Computed values

aqueous-phase displacement of H2O from the [MoCl(H2O)5]²⁺ ion by Cl⁻ to form [MoCl2(H2O)4]⁺ / ωB97M-V/SMD//B3LYP-D4 with no outer waters (remark: this method missed its lab check; the method's mean absolute error on like measurements is 8.1 log units) / base-10 logarithm of the binding constant K at 25 °C: 11.3 / standard Gibbs free energy of reaction at 25 °C: -64.3 kJ/mol
aqueous-phase reaction of [Cu(H2O)4]⁺ with C2F3O2⁻ giving [Cu(C2F3O2)(H2O)3] + H2O, ligand, in any protonation state: trifluoroacetate / r2SCAN-D4/SMD//B3LYP-D4 with 12 explicit outer waters (remark: the same calculation in ωB97M-V/SMD missed its lab check; the method's mean absolute error on like measurements is 1.9 log units) / base-10 logarithm of the binding constant K at 25 °C: 0.6